DFT results

## α-cristobalite SiO2(101) with 4.9 single silanols per nm², reaction O-HfCl3* + H2O + H2O → O-HfCl2(OH)* + HCl + H2O (co-reactant's ligand exchange; following O-H* + HfCl4 → O-HfCl3* + HCl; the grafted Hf is bonded to one O and one OH of the surface), 1.63 nm² cell
r2SCAN+rVV10 results
remark: not checked against measurements
coadsorption energy of the two molecules prior to reaction (negative when bound): -1.93 eV
reaction energy from separated reactants to separated products: 0.23 eV
reaction energy excluding product desorption (separated reactants to adsorbed products): -0.64 eV
ΔE_des for release of both gas-phase products: 0.87 eV